Task: estimate the phonons alone in r2SCAN, at 300 K result for hexagonal SrPdAg4 (P-6m2).
Answer: mean free path of electrons at 300 K in r2SCAN 22.7 nm

Q: What does phonons alone in r2SCAN, at 300 K give for tetragonal Zr2SnH (I4/mcm)?
A: The mean free path of electrons at 300 K in r2SCAN is 5.5 nm.

Task: estimate the phonons alone in r2SCAN, at 300 K result for hexagonal YCuSn (P6_3mc).
Answer: mean free path of electrons at 300 K in r2SCAN 33.5 nm